{"compound": "(100)-oriented cubic Y3AlC surface", "space_group": "Pm-3m", "method": "DFT (r2SCAN)", "surface energy [J/m2]": 1.22}
{"compound": "(001)-oriented orthorhombic Mg6GaGe2 surface", "space_group": "Immm", "method": "r2SCAN+rVV10", "surface energy [J/m2]": 0.92}
{"compound": "Sr2Ta5O9", "space_group": "P4/mmm", "system": "(201) surface", "method": "DFT (r2SCAN)", "surface energy [J/m2]": 1.52}
{"compound": "CaAgZn", "space_group": "Pnma", "system": "(101) surface", "method": "DFT (r2SCAN)", "surface energy [J/m2]": 0.69}